DFT results

At the RPA@r2SCAN level, Ti₃Si [Pm-3n] shows an E_f of -0.37 eV/atom. At the TM level, Sc3Au2Cu [P-3m1] (remark: doubtful: it includes the strain energy of another functional's geometry) shows an E_f of -0.55 eV/atom.